DFT results

hcp cobalt metal (P63/mmc) (ε_biax = +2.4% in the (0001) plane, all other strains zero) was studied in PBEsol, where its mean nearest-neighbour (NN) spacing equals 2.455 Å, its min. Co–1NN distance equals 2.455 Å and its first-shell Co bond distance (max.) equals 2.513 Å.
Within SevenNet-0 (machine-learned potential), CrKAs2O7 (C2) (-4.5% isotropic strain within the (001) plane) (remark: doubtful: the cells may differ in a second way, such as a distortion that only some of them made, so their differences needn't come from the stated change) is found to have a cell volume per atom of 18.3 Å^3/atom.
VTiBa2S6 (P-3m1) (uniaxial [11-20] strain of +0.75%) was studied in PBEsol, where its E(ε) − E(0) equals 0.213 meV per atom and its tension-positive uniaxial stress equals 0.533 GPa.
NiFe (R-3m) was studied in PBEsol, where its magnetic moment per atom equals 1.57 μ_B/atom. Experimentally, Fe0.5Ni0.5 (alloy, Fm-3m) has a saturation moment per atom of 1.56 μB (single crystal, 300 K, disordered, volume magnetization).